Computed values

| compound | symmetry | system | functional | remark | change in rigid work of separation per V atom relative to the pure crystal [eV] | critical cleavage stress σc for rigid separation, estimated at the PBEsol peak-stress opening [GPa] | relative change in cohesive strength vs. the pure crystal (estimated at the separation where the PBEsol traction peaks) [%] |
|---|---|---|---|---|---|---|---|
| Co | No. 194 | (0001) cleavage through a layer of substitutional V on Co sites, 4.78 V atoms/nm² (1 per 4 primitive surface cells), charge-neutral supercell, cleaved between atomic layers 1.98 Å apart | RPBE on rescaled PBEsol geometries | not checked against measurements | 0.17 | 29.1 | 0.5 |